First-principles data

Within r2SCAN+rVV10, wurtzite AlN with 4.17% Li and 8.33% Hf on the cation sublattice (fully relaxed, single Al42Hf4Li2N48 SQS) is found to have an effective coordination number of Al of 4.0, a mean bond length of Al of 1.894 Å, an effective coordination number of Hf of 4.0, a mean bond length of Hf of 2.031 Å, an effective coordination number of Li of 3.9 and a mean bond length of Li of 2.035 Å.
Within r2SCAN+rVV10//rev-vdW-DF2, the dissociation of Rh(hfac)(CO)* into Rh(CO)* and hfac* on Rh(111) (hfac: hexafluoroacetylacetonate) (remark: the same calculation in rev-vdW-DF2 missed its lab check; the slab's lower magnetic state isn't used) is found to have an activation barrier from the adsorbed reactant of 0.60 eV.